## orthorhombic Co<sub>2</sub>NiGaGe<sub>2</sub> (space group Cmmm)
DFT (PBEsol) results
shear modulus of elasticity: 98 GPa
modulus of elasticity: 246 GPa

## tetragonal TiN<sub>3</sub> (space group P4/nmm)
r2SCAN meta-GGA results
shear modulus of elasticity: 36 GPa
modulus of elasticity: 86 GPa

## Lu4Cu3ZnSn4 (space group P-43m)
r2SCAN meta-GGA results
mean atomic volume: 21.5 Å^3/atom

## rhombohedral ordered Zr<sub>0.5</sub>Ti<sub>0.5</sub>N (space group R-3m), spin-orbit: if heavy
r2SCAN meta-GGA results
electrical resistivity of a square nanowire 8 nm wide at 300 K (r2SCAN, with any SOC correction): 27.9 μΩ-cm

## cubic PtBe<sub>4</sub>Al (space group F-43m)
r2SCAN meta-GGA results
bulk modulus B<sub>0</sub>: 166 GPa

## tetragonal YTiSi (space group P4/nmm)
r2SCAN+rVV10 results
bulk modulus B<sub>0</sub>: 95 GPa

## Sc3Zr4Tc16Zn (space group P3m1)
r2SCAN meta-GGA results
superconducting gap variation across the Fermi surface (r2SCAN, SOC-corrected where applicable): 22 %
clean-limit London penetration depth (r2SCAN, with any spin-orbit correction): 92 nm
clean-limit coherence length (r2SCAN, with any SOC correction): 9 nm
λ × mean-squared phonon energy from r2SCAN (SOC correction included, if any): 386 meV²
logarithmic average phonon frequency ω<sub>log</sub>: 15.0 meV

## cubic germanium telluride (space group P2<sub>1</sub>3)
r2SCAN+rVV10 results
density ρ: 6.08 g/cm3
cohesion energy: 3.31 eV atom⁻¹
expt.: GeTe (R3m): density = 6.14 g/cm³, cohesive energy = 589 kJ/mol (heats of formation)